First-principles data

With PBEsol, we obtain for the (100) face of monoclinic HfTi$_2$ [C2/m, monoclinic] (9.7 Å thick layer) a surface energy of 1.80 J/m².

With SevenNet-l3i5 (machine-learned potential), we obtain for SrHfO3 [P4/mbm] an E$_f$ of -3.39 eV/atom. Experiment gives SrHfO3 (monoclinic) a formation enthalpy of -1827 kJ/mol.